Calculations on a neutral Ca vacancy in Sr2CaP4 (space group Cc) (28-atom cell, from the pure elements) with DFT (LDA) (remark: doubtful: it includes the strain energy of another functional's geometry) yield a defect formation energy of 4.4 eV.

With DFT (PBEsol), we obtain for a substitutional Ni impurity at the Si site in B20 FeSi (1 in 16) (remark: doubtful) a substitution energy of 2.2 eV.

With DFT (r2SCAN), we obtain for orthorhombic WMoIrAg (space group Pmma, No. 51) a lattice constant a of 4.482 Å, a lattice constant b of 2.761 Å, a lattice constant c of 9.919 Å, a density of 15.69 g/cm³, a mean distance to the nearest neighbour of 2.748 Å and a shortest distance between two atoms of 2.723 Å.

With DFT (LDA), we obtain for a (100) film of Mg2Ru2Sn (about 10 Å thick (on the ordered crystal's own axes), with Cd for the outermost Mg) (remark: doubtful) a work function of 4.5 eV.